Simulation summary

indium gallium aluminum arsenide (In3GaAl2As6) (space group Cm), +2.4% biaxial strain in the (001) plane; TPSS; photon energy at which the absorption coefficient reaches 10 μm⁻¹ 1.653 eV; optical reflectivity at a wavelength of 589 nm 42.21 %; refractive index at 589 nm 4.182; imaginary refractive index (589 nm) 1.447; refractive index at 193 nm 1.024; imaginary refractive index (193 nm) 2.361
ordered RbAlSe1.5S0.5 (space group Pm); mBEEF; photon energy at which the absorption coefficient reaches 10 μm⁻¹ 4.579 eV; optical reflectivity at a wavelength of 589 nm 10.63 %; refractive index at 589 nm 1.968; imaginary refractive index (589 nm) 0.000; refractive index at 193 nm 2.600; imaginary refractive index (193 nm) 1.156
CdGeRb2Se4 (space group I-4); DFT (r2SCAN); photon energy at which the absorption coefficient reaches 10 μm⁻¹ 2.656 eV; optical reflectivity at a wavelength of 589 nm 20.29 %; refractive index at 589 nm 2.638; imaginary refractive index (589 nm) 0.058; refractive index at 193 nm 1.938; imaginary refractive index (193 nm) 1.548
magnesium acetylide (space group P4_2/mnm), -0.8% biaxial strain in the (001) plane; MS2; photon energy at which the absorption coefficient reaches 10 μm⁻¹ 4.827 eV; optical reflectivity at a wavelength of 589 nm 14.06 %; refractive index at 589 nm 2.200; imaginary refractive index (589 nm) 0.000; refractive index at 193 nm 2.482; imaginary refractive index (193 nm) 2.044
ordered ZnPbS0.5SeTe0.5 (space group Amm2); hybrid DFT (HSE06); photon energy at which the absorption coefficient reaches 10 μm⁻¹ 2.174 eV; optical reflectivity at a wavelength of 589 nm 32.11 %; refractive index at 589 nm 3.594; imaginary refractive index (589 nm) 0.269; refractive index at 193 nm 1.640; imaginary refractive index (193 nm) 1.922
lithium copper zirconium telluride (LiCu3ZrTe4) (space group P-43m), +3.6% shear strain between [001] and [110]; DFT (r2SCAN); photon energy at which the absorption coefficient reaches 10 μm⁻¹ 2.201 eV; optical reflectivity at a wavelength of 589 nm 34.73 %; refractive index at 589 nm 3.851; imaginary refractive index (589 nm) 0.264; refractive index at 193 nm 2.096; imaginary refractive index (193 nm) 1.541
lithium silver chloride (LiAg2Cl3) (space group Cmmm); hybrid DFT (HSE06); photon energy at which the absorption coefficient reaches 10 μm⁻¹ 4.989 eV; optical reflectivity at a wavelength of 589 nm 10.42 %; refractive index at 589 nm 1.954; imaginary refractive index (589 nm) 0.000; refractive index at 193 nm 2.321; imaginary refractive index (193 nm) 1.060
silver aluminum selenide (space group P-4m2), +3% biaxial strain in the (001) plane; hybrid DFT (HSE06); photon energy at which the absorption coefficient reaches 10 μm⁻¹ 3.458 eV; optical reflectivity at a wavelength of 589 nm 18.20 %; refractive index at 589 nm 2.480; imaginary refractive index (589 nm) 0.126; refractive index at 193 nm 2.333; imaginary refractive index (193 nm) 1.559; vs experimental value: unstrained AgAlSe2 (chalcopyrite, I-42d): refractive index = 2.47